VNi2Ir2 (C2/m, monoclinic) by r²SCAN -> reflection dip wavelength λ_dip 660 nm, reflectance at the dip 65 %
TiRuIrIn (F-43m, cubic) by r²SCAN -> reflection dip wavelength λ_dip 530 nm, reflectance at the dip 50 %
Ag2Sn3Se6 (C2/m, monoclinic) by r²SCAN -> reflection dip wavelength λ_dip 430 nm, reflectance at the dip 34 %
YNiIn5 (P4/mmm) by r²SCAN -> reflection dip wavelength λ_dip 740 nm, reflectance at the dip 60 %
Cu5AuGe2 (I4/mmm) by r²SCAN -> reflection dip wavelength λ_dip 420 nm, reflectance at the dip 45 %
ScHf4Rh5 (P4/mmm, tetragonal) by r²SCAN -> reflection dip wavelength λ_dip 520 nm, reflectance at the dip 29 %
TiSnBi (Fddd, orthorhombic) by r²SCAN -> reflection dip wavelength λ_dip 480 nm, reflectance at the dip 55 %
Sc4MgIn5 (P4/mmm, tetragonal) by r²SCAN -> reflection dip wavelength λ_dip 740 nm, reflectance at the dip 51 %